formula; symmetry; method; computed E_gap [eV]
SrCa2Se3; Immm; HSE06; 2.99